Calculated properties

| Compound | Space group | System | Functional | Remark | Net moment [μB/atom] |
|---|---|---|---|---|---|
| FeO₄V-IV | - | (001) facet, 4.8 Å thick film | DFT-r2SCAN | not the ground state | 0.83 |
| Al₅Co₆Ge | Cmmm | - | DFT-r2SCAN | - | 0.20 |
| FeNi₄Pt₃ | Immm | - | PBEsol+SOC | - | 0.85 |
| CFe₂Sc₂Sn₂ | C2/m | (010) facet, 8.4 Å thick film | DFT-HSE06 | - | 0.71 |
| Fe₄Sn₆Y | - | (001) surface slab, thickness: approx. 9 Å, indexing: ordered cell | DFT-PBEsol | - | 0.56 |
| YMnPdSi2 | - | (100) film, about 8 Å thick | DFT-HSE06 | - | 0.82 |
| AgAuCr₂Pd₄ | I4/mmm | - | optB88-vdW | - | 0.90 |
| CoIr₃ | I4/mmm | (100) facet, 7.5 Å thick film | DFT (LDA) | - | 0.44 |
| O₆Rh₂Sr | P3̄1m | - | DFT-PBEsol | - | 0.13 |
| CuFeSb | P4/nmm | (100) facet, 5.8 Å thick film | DFT-PBEsol | - | 0.79 |
| Fe₃Pd₂Pt | Pmmm | - | DFT-r2SCAN | - | 1.73 |
| IrMn₂ | - | (010) surface slab, about 7 Å thick, with cobalt in place of the outermost iridium | DFT-HSE06 | - | 3.07 |
| Cr2Pd3Pt5 | Pm | - | mBEEF | not the ground state | 0.62 |
| Co₄Rh₃ | R3m | (112̄0) facet, 6.5 Å thick film | vdW-DF-C09 | - | 1.14 |
| CrN₂Ni | I4̄2d | (110) facet, 6.1 Å thick film | DFT-PBEsol | - | 0.03 |
| Ni₂Pu₂Sn | P4/mbm | - | optPBE-vdW | not the ground state | 2.04 |
| FeTa₅ | P4/mmm | - | DFT-HSE06 | - | 0.10 |
| FeMn₂V₃ | P4/mmm | (110) facet, 8.0 Å thick film | DFT-PBEsol | - | 0.00 |
| BrCl₅Rb₂Ru | I4mm | (100) facet, 7.0 Å thick film | HSEsol | - | 0.22 |
| CoNiCu2 | R-3m | - | DFT-PBEsol | - | 0.45 |
| Co₂NiPt | I4/mmm | (100) facet, 5.4 Å thick film | DFT-PBEsol | - | 1.25 |
| S₄SnV | Pmn2₁ | - | r²SCAN+D3(BJ) | - | 0.17 |
| InRh₂U₂ | P4/mbm | (100) facet, 11.3 Å thick film | BEEF-vdW | - | 0.83 |
| In₃Ru | - | (100) surface slab, about 10 Å thick, with thallium in place of the outermost indium | DFT-r2SCAN | - | 0.16 |
| Fe₅Ni₃PdPt | Amm2 | (010) facet, 5.4 Å thick film | DFT-r2SCAN | - | 1.82 |
| La3Mn2N5 | Immm | - | DFT-PBEsol | not the ground state | 0.39 |
| Co | P6/mmm | (0001) facet, 8.8 Å thick film | DFT-HSE06 | doubtful: the run may have ended in a false, metastable or unconverged electronic or spin state | 1.93 |
| CuNi₃ | Imm2 | - | DFT (LDA) | - | 0.39 |
| Mn₇Nb₆ | R3̄m | (101̄1) facet, 12.4 Å thick film | DFT-PBEsol | - | 0.21 |
| I₄MgV | P2/m | - | DFT (LDA) | - | 0.50 |
| Co₃Pt₂Rh | P3̄m1 | - | SOGGA | - | 1.14 |
| NNp₂Sb | R3̄m | (112̄0) facet, 5.0 Å thick film | DFT-PBEsol | - | 2.10 |